* B20 CoSi: LAK (remark: not checked against measurements) ballistic conductance per unit area across the (001) plane 0.0574 ×10¹⁵ S/m², ballistic conductance per unit area across the (110) plane 0.0577 ×10¹⁵ S/m², ballistic conductance per unit area across the (111) plane 0.0589 ×10¹⁵ S/m², orientation-averaged ballistic conductance per unit area 0.0578 ×10¹⁵ S/m²
* PdCu4 in No. 84, DFT-r2SCAN optimised crystal structure: GGA-PBEsol ballistic conductance per unit area across the (001) plane 0.824 ×10¹⁵ S/m², ballistic conductance per unit area across the (100) plane 0.731 ×10¹⁵ S/m², ballistic conductance per unit area across the (110) plane 0.736 ×10¹⁵ S/m², ballistic conductance per unit area across the (101) plane 0.755 ×10¹⁵ S/m², ballistic conductance per unit area across the (111) plane 0.735 ×10¹⁵ S/m²
* Pt5Ga3 in No. 65, structure optimized with r2SCAN, axes chosen so that b > a > c: r2SCAN with spin–orbit coupling (remark: the lattice has imaginary phonons at 295 K in one or more functionals) ballistic conductance per unit area across the (001) plane 0.543 ×10¹⁵ S/m², ballistic conductance per unit area across the (100) plane 0.642 ×10¹⁵ S/m², ballistic conductance per unit area across the (010) plane 0.303 ×10¹⁵ S/m², ballistic conductance per unit area across the (110) plane 0.517 ×10¹⁵ S/m², ballistic conductance per unit area across the (101) plane 0.555 ×10¹⁵ S/m², ballistic conductance per unit area across the (011) plane 0.511 ×10¹⁵ S/m²
* ZrRhSn in No. 189, DFT-r2SCAN optimised crystal structure: LAK ballistic conductance per unit area across the (0001) plane 0.411 ×10¹⁵ S/m², ballistic conductance per unit area across the (10-10) plane 0.0648 ×10¹⁵ S/m², ballistic conductance per unit area across the (11-20) plane 0.0637 ×10¹⁵ S/m², ballistic conductance per unit area across the (10-11) plane 0.357 ×10¹⁵ S/m²
* Pd3Tl2S2 in R-3m, r2SCAN structure: r²SCAN ballistic conductance per unit area across the (0001) plane 0.324 ×10¹⁵ S/m², ballistic conductance per unit area across the (10-10) plane 0.308 ×10¹⁵ S/m², ballistic conductance per unit area across the (11-20) plane 0.309 ×10¹⁵ S/m², ballistic conductance per unit area across the (10-11) plane 0.303 ×10¹⁵ S/m²
* cubic LuH2, DFT-r2SCAN optimised crystal structure: HSE ballistic conductance per unit area across the (001) plane 0.496 ×10¹⁵ S/m², ballistic conductance per unit area across the (110) plane 0.535 ×10¹⁵ S/m², ballistic conductance per unit area across the (111) plane 0.567 ×10¹⁵ S/m²
* filled Re3B-type V3PN, relaxed using the r2SCAN functional, a the shortest axis and b the longest: GGA-PBEsol ballistic conductance per unit area across the (001) plane 0.788 ×10¹⁵ S/m², ballistic conductance per unit area across the (100) plane 0.759 ×10¹⁵ S/m², ballistic conductance per unit area across the (010) plane 0.531 ×10¹⁵ S/m², ballistic conductance per unit area across the (110) plane 0.739 ×10¹⁵ S/m², ballistic conductance per unit area across the (101) plane 0.785 ×10¹⁵ S/m², ballistic conductance per unit area across the (011) plane 0.716 ×10¹⁵ S/m²
* Re2N in No. 194, DFT-r2SCAN optimised crystal structure: r²SCAN ballistic conductance per unit area across the (0001) plane 0.580 ×10¹⁵ S/m², ballistic conductance per unit area across the (10-10) plane 0.690 ×10¹⁵ S/m², ballistic conductance per unit area across the (11-20) plane 0.701 ×10¹⁵ S/m², ballistic conductance per unit area across the (10-11) plane 0.707 ×10¹⁵ S/m²
* LiGe in I41/amd, r2SCAN structure: r2SCAN with spin–orbit coupling ballistic conductance per unit area across the (001) plane 0.362 ×10¹⁵ S/m², ballistic conductance per unit area across the (100) plane 0.416 ×10¹⁵ S/m², ballistic conductance per unit area across the (110) plane 0.430 ×10¹⁵ S/m², ballistic conductance per unit area across the (101) plane 0.416 ×10¹⁵ S/m², ballistic conductance per unit area across the (111) plane 0.430 ×10¹⁵ S/m²
* MgNiGe in Pnma: r²SCAN (remark: not checked against measurements) ballistic conductance per unit area across the (001) plane 0.495 ×10¹⁵ S/m², ballistic conductance per unit area across the (100) plane 0.410 ×10¹⁵ S/m², ballistic conductance per unit area across the (010) plane 0.658 ×10¹⁵ S/m², ballistic conductance per unit area across the (110) plane 0.599 ×10¹⁵ S/m², ballistic conductance per unit area across the (101) plane 0.473 ×10¹⁵ S/m², ballistic conductance per unit area across the (011) plane 0.639 ×10¹⁵ S/m²
* Ta5N6 in No. 193, DFT-r2SCAN optimised crystal structure: HSE ballistic conductance per unit area across the (0001) plane 0.485 ×10¹⁵ S/m², ballistic conductance per unit area across the (10-10) plane 0.359 ×10¹⁵ S/m², ballistic conductance per unit area across the (11-20) plane 0.356 ×10¹⁵ S/m², ballistic conductance per unit area across the (10-11) plane 0.395 ×10¹⁵ S/m²
* Ca2Cu2Ga in No. 71, r2SCAN-relaxed structure, a < b < c: HSE ballistic conductance per unit area across the (001) plane 0.207 ×10¹⁵ S/m², ballistic conductance per unit area across the (100) plane 0.549 ×10¹⁵ S/m², ballistic conductance per unit area across the (010) plane 0.433 ×10¹⁵ S/m², ballistic conductance per unit area across the (110) plane 0.559 ×10¹⁵ S/m², ballistic conductance per unit area across the (101) plane 0.527 ×10¹⁵ S/m², ballistic conductance per unit area across the (011) plane 0.388 ×10¹⁵ S/m²
* Li7Pb2 in No. 164, DFT-r2SCAN optimised crystal structure: r2SCAN with spin–orbit coupling ballistic conductance per unit area across the (0001) plane 0.186 ×10¹⁵ S/m², ballistic conductance per unit area across the (10-10) plane 0.296 ×10¹⁵ S/m², ballistic conductance per unit area across the (11-20) plane 0.297 ×10¹⁵ S/m², ballistic conductance per unit area across the (10-11) plane 0.273 ×10¹⁵ S/m²
* TiOsGe in No. 46, structure optimized with r2SCAN, axes chosen so that b > a > c: HSE ballistic conductance per unit area across the (001) plane 0.0896 ×10¹⁵ S/m², ballistic conductance per unit area across the (100) plane 0.166 ×10¹⁵ S/m², ballistic conductance per unit area across the (010) plane 0.0826 ×10¹⁵ S/m², ballistic conductance per unit area across the (110) plane 0.157 ×10¹⁵ S/m², ballistic conductance per unit area across the (101) plane 0.135 ×10¹⁵ S/m², ballistic conductance per unit area across the (011) plane 0.0924 ×10¹⁵ S/m²
* Ca2Cu in No. 62, r2SCAN-relaxed structure, b < a < c: HSE (remark: without dispersion, so weakly bound layers or chains may lie too far apart) ballistic conductance per unit area across the (111) plane 0.423 ×10¹⁵ S/m²
* Zr5Pb3 in P63/mcm, r2SCAN structure: GGA-PBEsol ballistic conductance per unit area across the (0001) plane 0.330 ×10¹⁵ S/m², ballistic conductance per unit area across the (10-10) plane 0.208 ×10¹⁵ S/m², ballistic conductance per unit area across the (11-20) plane 0.212 ×10¹⁵ S/m², ballistic conductance per unit area across the (10-11) plane 0.297 ×10¹⁵ S/m²
* Ba2Pd5Ge4 in Cmce, r2SCAN structure, axes c < a < b: GGA-PBEsol ballistic conductance per unit area across the (001) plane 0.318 ×10¹⁵ S/m², ballistic conductance per unit area across the (100) plane 0.254 ×10¹⁵ S/m², ballistic conductance per unit area across the (010) plane 0.185 ×10¹⁵ S/m², ballistic conductance per unit area across the (110) plane 0.231 ×10¹⁵ S/m², ballistic conductance per unit area across the (101) plane 0.311 ×10¹⁵ S/m², ballistic conductance per unit area across the (011) plane 0.300 ×10¹⁵ S/m²
* YRhSi in Pnma, r2SCAN structure, axes b < a < c: LAK ballistic conductance per unit area across the (001) plane 0.265 ×10¹⁵ S/m², ballistic conductance per unit area across the (100) plane 0.281 ×10¹⁵ S/m², ballistic conductance per unit area across the (010) plane 0.404 ×10¹⁵ S/m², ballistic conductance per unit area across the (110) plane 0.382 ×10¹⁵ S/m², ballistic conductance per unit area across the (101) plane 0.292 ×10¹⁵ S/m², ballistic conductance per unit area across the (011) plane 0.396 ×10¹⁵ S/m²
* RuAl6 in No. 63, r2SCAN-relaxed structure, b < a < c: r²SCAN ballistic conductance per unit area across the (001) plane 0.321 ×10¹⁵ S/m², ballistic conductance per unit area across the (100) plane 0.161 ×10¹⁵ S/m², ballistic conductance per unit area across the (010) plane 0.376 ×10¹⁵ S/m², ballistic conductance per unit area across the (110) plane 0.306 ×10¹⁵ S/m², ballistic conductance per unit area across the (101) plane 0.253 ×10¹⁵ S/m², ballistic conductance per unit area across the (011) plane 0.370 ×10¹⁵ S/m²
* CsCl-type YMg, DFT-r2SCAN optimised crystal structure: LAK ballistic conductance per unit area across the (001) plane 0.578 ×10¹⁵ S/m², ballistic conductance per unit area across the (110) plane 0.616 ×10¹⁵ S/m², ballistic conductance per unit area across the (111) plane 0.589 ×10¹⁵ S/m²
* C49 HfSi2: GGA-PBEsol (remark: not checked against measurements) ballistic conductance per unit area across the (111) plane 0.368 ×10¹⁵ S/m², orientation-averaged ballistic conductance per unit area 0.331 ×10¹⁵ S/m²
* Li2PtIn in F-43m: LAK (remark: not checked against measurements) ballistic conductance per unit area across the (001) plane 0.820 ×10¹⁵ S/m², ballistic conductance per unit area across the (110) plane 0.781 ×10¹⁵ S/m², ballistic conductance per unit area across the (111) plane 0.786 ×10¹⁵ S/m², orientation-averaged ballistic conductance per unit area 0.795 ×10¹⁵ S/m²
* Ta2CrB2 in No. 127, DFT-r2SCAN optimised crystal structure: r2SCAN with spin–orbit coupling ballistic conductance per unit area across the (001) plane 0.270 ×10¹⁵ S/m², ballistic conductance per unit area across the (100) plane 0.198 ×10¹⁵ S/m², ballistic conductance per unit area across the (110) plane 0.204 ×10¹⁵ S/m², ballistic conductance per unit area across the (101) plane 0.267 ×10¹⁵ S/m², ballistic conductance per unit area across the (111) plane 0.262 ×10¹⁵ S/m²
* KRh2As2 in No. 139, DFT-r2SCAN optimised crystal structure: r²SCAN ballistic conductance per unit area across the (001) plane 0.100 ×10¹⁵ S/m², ballistic conductance per unit area across the (100) plane 0.374 ×10¹⁵ S/m², ballistic conductance per unit area across the (110) plane 0.362 ×10¹⁵ S/m², ballistic conductance per unit area across the (101) plane 0.360 ×10¹⁵ S/m², ballistic conductance per unit area across the (111) plane 0.356 ×10¹⁵ S/m²